PBEsol predicts that La4Ni3Sb8 (P-4m2) has a density of states within about 0.4 eV of the Fermi level of 0.586 states/eV per atom.
PBEsol gives a neutral nitrogen-on-germanium antisite defect in Ge3NTi5 (P63/mcm) (36-atom simulation cell) a density of states within about 0.4 eV of the Fermi level of 0.601 states/eV per atom.